Simulation summary

PET-OMAD-S (machine-learned potential) predicts that Ta4GaB (space group P4/mcc) has a formation energy of -0.5 eV atom⁻¹.